Computed values

Q: What does LDA give for tetragonal tin(II) sulfide [P42/mmc, tetragonal]?
A: The DOS within ~0.2 eV of EF is 0.482 states/eV per atom and the average electron speed at the Fermi level is 4.913 10⁵ m/s.

Task: estimate the LDA result for cubic vanadium [Im-3m, cubic] (at 3 GPa).
Answer: DOS within ~0.2 eV of EF 1.731 states/eV per atom and average electron speed at the Fermi level 4.127 10⁵ m/s

Task: estimate the PW91 result for hcp scandium (at 4.5 GPa).
Answer: DOS within ~0.2 eV of EF 1.873 states/eV per atom and average electron speed at the Fermi level 2.424 10⁵ m/s

Q: What does r2SCAN+SOC give for tetragonal CsO2 [I4/mmm] (+3% biaxial strain in the (110) plane, other dimensions held)?
A: The DOS within ~0.2 eV of EF is 2.272 states/eV per atom and the average electron speed at the Fermi level is 0.798 10⁵ m/s.

Task: estimate the PBE result for cubic titanium dihydride.
Answer: DOS within ~0.2 eV of EF 0.584 states/eV per atom and average electron speed at the Fermi level 1.887 10⁵ m/s

Q: What does WC+SOC give for rhombohedral C2TaTi [R-3m, rhombohedral]?
A: The DOS within ~0.2 eV of EF is 0.295 states/eV per atom and the average electron speed at the Fermi level is 6.704 10⁵ m/s.

Task: estimate the PBEsol result for A15 AuNb3.
Answer: DOS within ~0.2 eV of EF 1.389 states/eV per atom

Task: estimate the r2SCAN result for tetragonal Co2MoRu [P4/mmm, tetragonal].
Answer: DOS within ~0.2 eV of EF 0.688 states/eV per atom, average electron speed at the Fermi level 3.713 10⁵ m/s, direction-averaged Drude plasma frequency 5.117 eV, in-plane Drude plasma frequency 4.747 eV, c-axis unscreened plasma energy 5.784 eV and orientationally averaged ρλ figure of merit 9.375 10⁻¹⁶ Ω m²